Calculated properties

r2SCAN+SOC run on HfZrTi2As2 (Cmcm) finished: density of states within about 0.4 eV of the Fermi level = 0.534 states/eV per atom, energy of mixing from ZrTiAs and HfTiAs in the I4/mmm structure = 1.360 meV/atom
r2SCAN+rVV10 run on Li3VOF5 (P1), Cr substituting for V, 1 in 4 (remark: doubtful: it includes the strain energy of another functional's geometry) finished: substitution energy = 2.08 eV
HSEsol run on Sc3HfC2S2 (P3m1), Vac_S (q = 0) center (next to 6 Sc), 32-atom cell finished: density of states within about 0.4 eV of the Fermi level = 0.259 states/eV per atom
r2SCAN run on CaYPd6 (P4/mmm), Vac_Pd (q = 0) center (next to 8 Pd and 4 Y), 32-atom cell finished: mean outward shift of the defect site's first shell of neighbours = -0.025 Å, largest shift of a host atom = 0.061 Å
PBEsol run on Ti5Ga2N3 (R-3m), Hf_Ti center (site 1 of 3), 6.67% Hf finished: density of states within about 0.4 eV of the Fermi level = 0.458 states/eV per atom
r2SCAN run on wurtzite-derived Mg2SbN3 (100) (Cmc2_1), 10.3 Å film finished: electron affinity = 3.07 eV
r2SCAN+SOC run on W2P3 (C2/m), As substituting for P (site 1 of 3), 1 in 18 finished: density of states within about 0.4 eV of the Fermi level = 0.332 states/eV per atom
HSE06 run on GaAlSb2 (100) (Pca2_1), 15.0 Å film (remark: doubtful: it includes the strain energy of another functional's geometry) finished: surface energy = 0.42 J/m2